At the r²SCAN level, Y3MnB7 in Cmcm shows a Vzz(Mn) of 5.42 ×10²¹ V/m², a Mn-site field-gradient asymmetry parameter of 0.09, an absolute value of eQV_zz/h at the manganese nucleus of 43.2 MHz and a highest-frequency Mn NQR line of 12.9 MHz.
According to r²SCAN, Zr₂RhZn in P4/mmm has a Vzz(Zr) of -0.47 ×10²¹ V/m², a Zr-site field-gradient asymmetry parameter of 0.00, an absolute value of eQV_zz/h at the zirconium nucleus of 1.98 MHz, a highest-frequency Zr NQR line of 0.594 MHz, a Vzz(Rh) of -6.13 ×10²¹ V/m² and a Rh-site field-gradient asymmetry parameter of 0.00.
At the r²SCAN+rVV10 level, In₂MoO₄(TeO₃)₂ in P2₁/c shows a Vzz(Mo) of -8.69 ×10²¹ V/m², a Mo-site field-gradient asymmetry parameter of 0.27, an absolute value of eQV_zz/h at the molybdenum nucleus of 4.62 MHz and a highest-frequency Mo NQR line of 1.37 MHz.
According to r²SCAN, Sr₂Ag₅Ga₄ in Fmmm has a Vzz(Sr) of 3.45 ×10²¹ V/m², a Sr-site field-gradient asymmetry parameter of 0.22, an absolute value of eQV_zz/h at the strontium nucleus of 25.4 MHz, a highest-frequency Sr NQR line of 4.22 MHz, a Vzz(Ga) of -6.88 ×10²¹ V/m² and a Ga-site field-gradient asymmetry parameter of 0.40.
According to r²SCAN+rVV10, RuTa₃Se₈ in Imm2 has a Vzz(Ru) of -2.74 ×10²¹ V/m², a Ru-site field-gradient asymmetry parameter of 0.76, an absolute value of eQV_zz/h at the ruthenium nucleus of 30.5 MHz and a highest-frequency Ru NQR line of 8.39 MHz.
According to r²SCAN+U+rVV10, RbMnSn2I8 in P-1 has a Vzz(Rb) of -2.28 ×10²¹ V/m², a Rb-site field-gradient asymmetry parameter of 0.03, an absolute value of eQV_zz/h at the rubidium nucleus of 7.35 MHz, a highest-frequency Rb NQR line of 3.67 MHz, a Vzz(Mn) of -2.92 ×10²¹ V/m² and a Mn-site field-gradient asymmetry parameter of 0.81.
At the r²SCAN level, CaRh₆Ge₄ in P6̄m2 shows a Vzz(Ca) of -1.27 ×10²¹ V/m², a Ca-site field-gradient asymmetry parameter of 0.00, an absolute value of eQV_zz/h at the calcium nucleus of 1.26 MHz and a highest-frequency Ca NQR line of 0.269 MHz.
According to r²SCAN, ScNb5C6 in C2/m has a Vzz(Sc) of -0.25 ×10²¹ V/m², a Sc-site field-gradient asymmetry parameter of 0.27, an absolute value of eQV_zz/h at the scandium nucleus of 1.35 MHz and a highest-frequency Sc NQR line of 0.287 MHz.
At the r²SCAN level, KTlF₃ in P1̄ shows a Vzz(K) of -1.67 ×10²¹ V/m², a K-site field-gradient asymmetry parameter of 0.76, an absolute value of eQV_zz/h at the potassium nucleus of 2.43 MHz and a highest-frequency K NQR line of 1.33 MHz.
According to r²SCAN, Rh₃SbTe in Pmc2₁ has a Vzz(Sb) of 20.9 ×10²¹ V/m², a Sb-site field-gradient asymmetry parameter of 0.08, an absolute value of eQV_zz/h at the antimony nucleus of 275 MHz, a highest-frequency Sb NQR line of 82.2 MHz, a Vzz(Te) of -12.0 ×10²¹ V/m² and a Te-site field-gradient asymmetry parameter of 0.69.
At the r²SCAN+rVV10 level, Ag2As2Se5 in C2/m shows a Vzz(Ag) of 3.31 ×10²¹ V/m², an Ag-site field-gradient asymmetry parameter of 0.00, a Vzz(As) of -14.3 ×10²¹ V/m², an As-site field-gradient asymmetry parameter of 0.16, an absolute value of eQV_zz/h at the arsenic nucleus of 107 MHz and a highest-frequency As NQR line of 53.8 MHz.
According to r²SCAN+rVV10, C₃H₁₄FInN₂O₆P₂ in P1̄ has a Vzz(In) of 2.40 ×10²¹ V/m², an In-site field-gradient asymmetry parameter of 0.97, an absolute value of eQV_zz/h at the indium nucleus of 44.8 MHz, a highest-frequency In NQR line of 6.86 MHz, a Vzz(F) of 5.56 ×10²¹ V/m² and a F-site field-gradient asymmetry parameter of 0.19.
At the r²SCAN+rVV10 level, C₈H₉BCuF₆N₄ in P4/nbm shows a Vzz(Cu) of -15.7 ×10²¹ V/m², a Cu-site field-gradient asymmetry parameter of 0.00, an absolute value of eQV_zz/h at the copper nucleus of 83.6 MHz, a highest-frequency Cu NQR line of 41.8 MHz, a Vzz(B) of 0.022 ×10²¹ V/m² and a B-site field-gradient asymmetry parameter of 0.00.
According to r²SCAN, Ta₃Rh₄In in Pmma has a Vzz(In) of 2.66 ×10²¹ V/m², an In-site field-gradient asymmetry parameter of 0.16, an absolute value of eQV_zz/h at the indium nucleus of 49.6 MHz and a highest-frequency In NQR line of 8.25 MHz.
At the r²SCAN+rVV10 level, Cs₂CaAt₂Cl₂ in I4/mmm shows a Vzz(Cs) of 1.71 ×10²¹ V/m², a Cs-site field-gradient asymmetry parameter of 0.00, an absolute value of eQV_zz/h at the cesium nucleus of 0.142 MHz, a highest-frequency Cs NQR line of 0.030 MHz, a Vzz(Ca) of 0.85 ×10²¹ V/m² and a Ca-site field-gradient asymmetry parameter of 0.00.
According to r²SCAN+rVV10, C6H12CaN4O9S2 in P-1 has a Vzz(Ca) of -0.87 ×10²¹ V/m², a Ca-site field-gradient asymmetry parameter of 0.63, an absolute value of eQV_zz/h at the calcium nucleus of 0.861 MHz and a highest-frequency Ca NQR line of 0.177 MHz.
According to r²SCAN, ZrRhZn in P6̄2m has a Vzz(Zr) of -3.11 ×10²¹ V/m², a Zr-site field-gradient asymmetry parameter of 0.81, an absolute value of eQV_zz/h at the zirconium nucleus of 13.2 MHz, a highest-frequency Zr NQR line of 3.61 MHz, a Vzz(Zn) of 2.53 ×10²¹ V/m² and a Zn-site field-gradient asymmetry parameter of 0.02.
According to r²SCAN, SrCu₂O₂ in I4₁/amd has a Vzz(Sr) of -8.08 ×10²¹ V/m², a Sr-site field-gradient asymmetry parameter of 0.00, an absolute value of eQV_zz/h at the strontium nucleus of 59.6 MHz, a highest-frequency Sr NQR line of 9.93 MHz, a Vzz(Cu) of -9.76 ×10²¹ V/m² and a Cu-site field-gradient asymmetry parameter of 0.51.
At the r²SCAN level, YMo2Al4 in I4/mmm shows a Vzz(Al) of -2.94 ×10²¹ V/m², an Al-site field-gradient asymmetry parameter of 0.28, an absolute value of eQV_zz/h at the aluminum nucleus of 10.4 MHz and a highest-frequency Al NQR line of 3.08 MHz.
According to r²SCAN, Cs4KF5 in I4/m has a Vzz(Cs) of 4.72 ×10²¹ V/m², a Cs-site field-gradient asymmetry parameter of 0.49, an absolute value of eQV_zz/h at the cesium nucleus of 0.391 MHz, a highest-frequency Cs NQR line of 0.082 MHz, a Vzz(K) of 2.04 ×10²¹ V/m² and a K-site field-gradient asymmetry parameter of 0.00.
According to r²SCAN+rVV10, PdGeS3 in C2/m has a Vzz(Ge) of -2.14 ×10²¹ V/m², a Ge-site field-gradient asymmetry parameter of 0.14, an absolute value of eQV_zz/h at the germanium nucleus of 10.1 MHz and a highest-frequency Ge NQR line of 1.69 MHz.
According to r²SCAN+rVV10, Rb₂KInSb₂ in Ibam has a Vzz(Rb) of -4.22 ×10²¹ V/m², a Rb-site field-gradient asymmetry parameter of 0.38, an absolute value of eQV_zz/h at the rubidium nucleus of 13.6 MHz, a highest-frequency Rb NQR line of 6.98 MHz, a Vzz(K) of 2.01 ×10²¹ V/m² and a K-site field-gradient asymmetry parameter of 0.91.
According to r²SCAN+rVV10, C₁₁H₁₆N₂O₆Zn in P1 has a Vzz(Zn) of -2.52 ×10²¹ V/m², a Zn-site field-gradient asymmetry parameter of 0.56, an absolute value of eQV_zz/h at the zinc nucleus of 7.45 MHz and a highest-frequency Zn NQR line of 2.12 MHz.
According to r²SCAN+U+rVV10, NiC₄O₄·4H₂O in C2/c has a Vzz(Ni) of 0.62 ×10²¹ V/m², a Ni-site field-gradient asymmetry parameter of 0.78, an absolute value of eQV_zz/h at the nickel nucleus of 2.42 MHz and a highest-frequency Ni NQR line of 1.33 MHz.
According to r²SCAN, VPd₁₄Zn in P4/mmm has a Vzz(V) of -1.43 ×10²¹ V/m², a V-site field-gradient asymmetry parameter of 0.00, an absolute value of eQV_zz/h at the vanadium nucleus of 1.79 MHz, a highest-frequency V NQR line of 0.384 MHz, a Vzz(Zn) of -0.18 ×10²¹ V/m² and a Zn-site field-gradient asymmetry parameter of 0.00.
At the r²SCAN+rVV10 level, CeCdBr₆ in C2/m shows a Vzz(Ce) of 2.39 ×10²¹ V/m², a Ce-site field-gradient asymmetry parameter of 0.12, a Vzz(Cd) of 5.74 ×10²¹ V/m² and a Cd-site field-gradient asymmetry parameter of 0.04.
According to r²SCAN, Ca₃MgIn₁₂ in P4/mmm has a Vzz(Mg) of -0.01 ×10²¹ V/m².
According to r²SCAN, La2ZrRh4Ge3 in P-4m2 has a Vzz(La) of 6.19 ×10²¹ V/m², a La-site field-gradient asymmetry parameter of 0.34, an absolute value of eQV_zz/h at the lanthanum nucleus of 30.8 MHz, a highest-frequency La NQR line of 6.53 MHz, a Vzz(Zr) of 7.08 ×10²¹ V/m² and a Zr-site field-gradient asymmetry parameter of 0.00.
At the r²SCAN level, K₂Au in I4/mcm shows a Vzz(K) of -1.73 ×10²¹ V/m², a K-site field-gradient asymmetry parameter of 0.46, an absolute value of eQV_zz/h at the potassium nucleus of 2.52 MHz and a highest-frequency K NQR line of 1.30 MHz.
At the r²SCAN level, K₂Na₂LiReO₆ in C2/m shows a Vzz(Re) of -16.8 ×10²¹ V/m², a Re-site field-gradient asymmetry parameter of 0.54, an absolute value of eQV_zz/h at the rhenium nucleus of 786 MHz and a highest-frequency Re NQR line of 224 MHz.
According to r²SCAN, Mg2Rh3In5 in C2/c has a Vzz(Mg) of 1.88 ×10²¹ V/m², a Mg-site field-gradient asymmetry parameter of 0.63, an absolute value of eQV_zz/h at the magnesium nucleus of 9.05 MHz and a highest-frequency Mg NQR line of 2.55 MHz.
At the r²SCAN level, FePS in P2/m shows a Vzz(P) of -5.73 ×10²¹ V/m², a P-site field-gradient asymmetry parameter of 0.47, a Vzz(S) of 13.0 ×10²¹ V/m², a S-site field-gradient asymmetry parameter of 0.17, an absolute value of eQV_zz/h at the sulfur nucleus of 21.8 MHz and a highest-frequency S NQR line of 11.0 MHz.